How well do first-principles methods describe Ta6Co16Si7 (Fm-3m)?

### Lattice constant a
| source | value | notes |
|---|---|---|
| PBE | 11.16 Å | calculated |
| lab | 11.198 Å | Mg6Cu16Si7 type |
| lab | 11.222 Å | Th6Mn23 type (G phase) |